Simulation summary

## Mo1 S4 W1 (space group Cm, monoclinic), (100) biaxial strain, ε = -3.6%
PBE+D3(BJ) results
volume per atom: 16.4 Å³ per atom